BEEF-vdW gives Sc2Zr2N3 in C2/m, #12 (compare: mixture) an E_f (BEEF-vdW) of -1.535 eV per atom, a BEEF-vdW ensemble spread in E_form of 0.201 eV per atom, an ensemble spread of the energy of decomposition into competing phases of 22 meV atom⁻¹ and a proportion of ensemble members predicting it to be more stable than the competing-phase mixture of 0.00 %. BEEF-vdW gives Y2MgGa2 in P4/mbm, #127 (compare: mixture) an E_f (BEEF-vdW) of -0.552 eV per atom, a BEEF-vdW ensemble spread in E_form of 0.072 eV per atom, an ensemble spread of the energy of decomposition into competing phases of 13 meV atom⁻¹ and a proportion of ensemble members predicting it to be more stable than the competing-phase mixture of 29 %.